First-principles data

crystal	symmetry	system	functional	remark	result
trigonal La3Ir2PtSn3	P31m, trigonal	In atom occupying a Sn lattice site (In_Sn), 1/9 substitution	r²SCAN	-	cell parameter a 7.559 Å; c-axis lattice parameter 4.239 Å; mean dopant-site bond length (CN = 4) 2.903 Å; volume change per atom 0.066 %
rhombohedral Li2YO6I	R-3, rhombohedral	(11-20) face, 5.1 Å slab	HSE	-	surface energy per unit area 1.29 J m-2
rhombohedral Mg2ScTaO6	R3, rhombohedral	Zr atom occupying a Sc lattice site (Zr_Sc), 1/4 substitution	r2SCAN+rVV10	-	net spin magnetic moment per cell 1 μB; maximum local spin moment 0.191 μB
tetragonal Y4SiGeS2	I-4m2, tetragonal	-	SG4	doubtful: it includes the strain energy of another functional's geometry	ΔH_f -1.50 eV per atom
monoclinic ZrTeSe4	C2/m, monoclinic	2D sheet, 2-layer	rev-vdW-DF2	-	E_vac − E_VBM 5.69 eV
cubic LiZrCu4	F-43m, cubic	-	r²SCAN	-	ΔH_f -0.11 eV per atom
Y8Ge3TeSe4	R-3m	Br substituting for Se (site 1 of 2), 1 in 8	r²SCAN	-	near-Fermi-level density of states (DOS, window half-width ≈ 0.4 eV) 0.279 states/eV per atom
monoclinic ordered In0.75Al0.25Sb	Cm, monoclinic	-	HSE	-	calculated largest spacing between adjacent energy levels near the Fermi level 0.699 eV; calculated gap between the highest occupied and lowest unoccupied levels 0.699 eV
AgSn2Bi	P21/m	(010) surface, 13.0 Å film	HSE	doubtful: it includes the strain energy of another functional's geometry	surface energy per unit area 0.56 J m-2
Nb5In	P4/mmm	(110) surface, 9.6 Å film	GGA-PBEsol	-	near-Fermi-level density of states (DOS, window half-width ≈ 0.2 eV) 1.129 states/eV per atom
orthorhombic Sr2RuCo3Ge4	C222, orthorhombic	Al atom occupying a Ge lattice site (Al_Ge) (next to 4 Co), 1/12 substitution	SOGGA11	-	near-Fermi-level density of states (DOS, window half-width ≈ 0.4 eV) 0.627 states/eV per atom
SrMgBi2	I4/mmm	-	r²SCAN	-	cell volume per atom 32.2 Å³/atom